Cd2GeSiO6 (space group R3, no. 146) (+0.8% uniaxial deformation along [0001]) was studied in hybrid DFT (HSE06), where its calculated smallest direct gap equals 3.843 eV.
Within WC, PbZnSSe (space group P3m1, no. 156) (2 GPa) is found to have a calculated smallest direct gap of 0.911 eV.
AlB3N2P2 (space group R3m, no. 160) (3 GPa) was studied in DFT-PBEsol, where its calculated smallest direct gap equals 0.978 eV.
HfZrTi2O8 (space group Cm, no. 8) was studied in DFT-PBE, where its calculated smallest direct gap equals 2.934 eV.
InGaS2 (space group I222) (on the lattice of InGaSe2) was studied in DFT-PBE, where its calculated smallest direct gap equals 0.499 eV.
Within r2SCAN+D3(BJ), SnS2 (space group P63/mmc, no. 194) (remark: doubtful: the gap is so narrow that the bands may be crossed or inverted) is found to have a calculated smallest direct gap of 0.331 eV. In the lab, SnS2 (CdI2 type (C6), P-3m1) shows a smallest direct gap of 2.88 eV (direct transition, optical absorption).
HfSeTe (space group P63mc, no. 186) was studied in HSE03, where its calculated smallest direct gap equals 1.038 eV.
Within DFT-PBEsol, Cd2ZnS2Se (space group Imm2, no. 44) (+2% uniaxial deformation along [100]) is found to have a calculated smallest direct gap of 1.014 eV.
Zr3GeO8 (space group I-42m) (+1.6% biaxial strain in the (001) plane, other dimensions held) was studied in DFT (LDA), where its calculated smallest direct gap equals 4.048 eV.
HgZn4Se4Te (space group Imm2) was studied in DFT-PBEsol, where its calculated smallest direct gap equals 0.273 eV.
Within DFT-PBEsol, baddeleyite-type TiO2 (space group P21/c) (-1.5% biaxial strain in the (010) plane, other dimensions held) is found to have a calculated smallest direct gap of 2.238 eV. In the lab, unstrained TiO2 (anatase, I41/amd) shows a smallest direct gap of 3.5 eV.
Within HSE06@PBE, SnGeN2 (space group Ima2, no. 46) ((001)-plane biaxial strain: +1.5%, cell clamped out of plane) is found to have a calculated smallest direct gap of 2.131 eV.
ZnSiN2 (space group P3m1) (+3% biaxial strain in the (11-20) plane, other dimensions held) was studied in HSE06@PBE, where its calculated smallest direct gap equals 1.667 eV.
Within DFT-PBEsol, BaCd2CSe (space group P3m1) (+2% biaxial strain in the (0001) plane) (remark: doubtful: the gap is so narrow that the bands may be crossed or inverted) is found to have a calculated smallest direct gap of 0.040 eV.
Within DFT-PBE, W3MoSe5Te3 (space group Pm, no. 6) (+3.6% [010]/[001] shear strain) is found to have a calculated smallest direct gap of 0.769 eV.
K2Sb4S7 (space group C2/c, no. 15) was studied in MS2, where its calculated smallest direct gap equals 1.921 eV.